Simulation summary

[HSE06] ZrO2 [Pca21, #29], N_O, 4a site, nearest neighbours 3 Zr + 1 O, d_avg = 2.23 Å: distance from the N atom to its nearest neighbour, Zr (charge -1) = 2.00 Å, displacement of the N atom from the lattice site (charge -1) = 0.04 Å